Simulation summary

| crystal | symmetry | case | method | remark | result |
|---|---|---|---|---|---|
| α-quartz SiO2 | P3221 | O self-interstitial next to a Ge-for-Si substitution (O_i–Ge_Si), charge +1, spin 1/2, about C1 symmetry, nucleus: O with 1 O at 1.31 Å and 1 Ge at 1.93 Å, part of the defect and with the most spin | r2SCAN on HSE06 geometries | the sign means little, as η is near 1 | ¹⁷O quadrupolar coupling constant CQ -13.7 MHz |
| monoclinic HfO2 | P21/c | Ta in an interstitial position (Ta_i), charge -2, spin 1/2, about C1 symmetry, nucleus: O with 4 Hf at 2.15 to 2.27 Å and 1 Ta at 2.22 Å, 2.22 Å from the atom with the most spin | r2SCAN on HSE06 geometries | this charge is never the stable one; the sign means little, as η is near 1 | ¹⁷O quadrupolar coupling constant CQ 1.69 MHz |
| InGaZnO4 | P2/m | Ga monovacancy next to a W-for-In substitution (V_Ga–W_In), Ga and Zn ordered in rows, charge +2, spin 1, on the In site with 6 O at a mean 2.19 Å, about C1 symmetry, nucleus: O with 2 Zn at 1.96 to 1.97 Å and 1 Ga at 2.16 Å, with the most spin | r2SCAN on HSE06 geometries | - | ¹⁷O quadrupolar coupling constant CQ -12.6 MHz; net spin within the atom's Voronoi cell 0.793 electrons |